transition-state theory on r2SCAN+rVV10 gives the reaction Ru(PhEt)(Et-chd) → Ru(PhEt)* + Et-chd* (with further changes of bonds; Ru(PhEt)(Et-chd) = (1-ethyl-1,4-cyclohexadiene)(ethylbenzene)ruthenium) on bare C54-phase TiSi₂(001) (1.57 nm² cell, gas at 10 Pa) (remark: this method missed its lab check on sticking probabilities; a by-product's leaving isn't counted; a higher saddle may lie on the way; crowded by its periodic images; other bonds change too; the adsorbed molecule has a nearly broken bond; the product can fall back, so it assumes a further step that takes 1 s; the saddle may be that of another motion; the slab has a lower form) a log10 of the net rate per site in s⁻¹ at 150 °C, for this reaction in the absence of competing ones of 0.1, a log10 of the net rate per site in s⁻¹ at 250 °C, for this reaction in the absence of competing ones of 0.0, a log10 of the net rate per site in s⁻¹ at 350 °C, for this reaction in the absence of competing ones of 0.0 and a log10 of the net rate per site in s⁻¹ at 450 °C, for this reaction in the absence of competing ones of -0.1.
transition-state theory on r2SCAN+rVV10 gives the reaction MoO2Br* + H2 → MoHO2* + HBr on a-TiO₂ (4.1 OH/nm²) bearing O-MoO₂Br* from O-H* + MoO₂Br₂ → O-MoO₂Br* + HBr (1.46 nm² cell, gas at 10 Pa) (remark: not checked against measurements; one patch of a glass that a learned potential made; the precursor's own reaction is doubtful) a log10 of the net rate per site in s⁻¹ at 150 °C, for this reaction in the absence of competing ones of -11.3, a log10 of the net rate per site in s⁻¹ at 250 °C, for this reaction in the absence of competing ones of -8.7, a log10 of the net rate per site in s⁻¹ at 350 °C, for this reaction in the absence of competing ones of -6.9 and a log10 of the net rate per site in s⁻¹ at 450 °C, for this reaction in the absence of competing ones of -5.7.
transition-state theory on optB88-vdW//r2SCAN+rVV10 predicts that the reaction Ru(EtCp)2 → C14H17Ru* + H* (by C-H scission; Ru(EtCp)2 = bis(ethylcyclopentadienyl)ruthenium) at a full inhibitor layer of thiophene (bound by thiophene → C4H3S* + ½ H2; 4.7 per nm²), less one molecule per cell, on Cu(111) (clean surface) (1.48 nm² cell, gas at 10 Pa) (remark: not checked against measurements; assumes that the H is carried off; with estimated vibrations) has a log10 of the net rate per site in s⁻¹ at 150 °C, for this reaction in the absence of competing ones of -10.2, a log10 of the net rate per site in s⁻¹ at 250 °C, for this reaction in the absence of competing ones of -8.4 and a log10 of the net rate per site in s⁻¹ at 350 °C, for this reaction in the absence of competing ones of -7.1.
transition-state theory on rev-vdW-DF2//r2SCAN+rVV10 predicts that the reaction O-H* + HfCl4 → O-HfCl3* + HCl at a full inhibitor layer of butanethiol (bound by BuSH + OH* → C4H9S* + H2O; 3.8 per nm²), less one molecule per cell, on (-111) facet of monoclinic HfO₂ bearing 2.3 terminal and 2.3 bridging hydroxyl (OH) groups per square nanometer (1.31 nm² cell, gas at 10 Pa) (remark: not checked against measurements; from a constrained structure, not a true saddle; with estimated vibrations) has a log10 of the net rate per site in s⁻¹ at 150 °C, for this reaction in the absence of competing ones of 4.1, a log10 of the net rate per site in s⁻¹ at 250 °C, for this reaction in the absence of competing ones of 4.1 and a log10 of the net rate per site in s⁻¹ at 350 °C, for this reaction in the absence of competing ones of 4.1.